DFT results

| Formula | Case | Functional | Remark | Intrinsic barrier from the adsorbed state [eV] | Saddle-point energy relative to the separated reactants [eV] | Energy barrier of the back reaction from the adsorbed products [eV] | Maximum energy climb along the path through desorption, from any state to a later one [eV] |
|---|---|---|---|---|---|---|---|
| Si0.5Ge0.5(100)-(2×1) with one F per dimer atom | etch step (*Si)GeF3 + HF(g) → *SiH + GeF4(g) (HF breaking the last Ge-Si back bond; once the site has reacted with 2 F2), bonded neighbors of one Ge in the initial state: F (1.70 Å), F (1.74 Å), F (1.75 Å), Si (2.38 Å), lateral cell area 1.22 nm² | ωB97M-V//r²SCAN+rVV10 | r2SCAN+rVV10 missed its lab check on barriers; one random arrangement of the alloy | 2.35 | 2.01 | 2.46 | 2.35 |